Formula & System & Theory & Calculated E_gap [eV] & measured \\
\hline
GaSb-I & r2SCAN+rVV10 optimized structure & HSE & 0.87 & band gap = 0.72 eV (cubic, 300 K) \\